Simulation summary

DFT (r2SCAN) predicts that a Ge dangling bond (backed by two Si and one Ge) near the interface of SiO2 on relaxed Si0.75Ge0.25(001) (1.4 Å into the Si0.75Ge0.25 from interface 1, total charge 0, reaction: Ge• + H2O → Ge-OH + H) (remark: one path at one site in one model; the released atom ends up bonded, not free; not checked against measurements) has an energy change from the isolated neutral dangling bond and gaseous H$_2$O to the initial state of 0.08 eV.